We ran r²SCAN on Cd2SrBr6 (R-3, rhombohedral) and found that its highest hole effective mass in any crystal direction is 5.19 m₀, its VB1–VB2 splitting at the VBM is 0.12 eV, its minimum energy separation to the next conduction band for states near the CBM is 1.15 eV, its closest approach in energy of the top valence band to the next lower band around the VBM is 0.00 eV, its energy of the lowest opposite-spin conduction state above the conduction band minimum is 0.00 eV and its absolute VBM offset between spin channels is 0.00 eV.

We ran r²SCAN on WScC2 (R-3m, rhombohedral) and found that its D_calc is 9.46 g/cm3, its E_compound − E_competing phases is -18 meV per atom, its cohesive energy E_c is 7.28 eV/atom and its DOS at the Fermi level is 0.40 per eV per atom.

We ran r²SCAN on Pd3B (Pnma, orthorhombic) and found that its D_calc is 10.78 g/cm3, its E_compound − E_competing phases is -8 meV per atom, its cohesive energy E_c is 4.89 eV/atom and its DOS at the Fermi level is 0.36 per eV per atom. In the lab, it shows a density of 10.925 g/cm³ (X-ray).

We ran r2SCAN+rVV10 on BiZrHf (P4/nmm, tetragonal) and found that its volume per atom is 24.4 Å3/atom.